First-principles data

When AlBN2 (space group P3m1) (-0.5% biaxial strain in the (0001) plane) is calculated with DFT-PBEsol (remark: without LO-TO splitting), the highest optical phonon frequency at Γ is 1021 1/cm.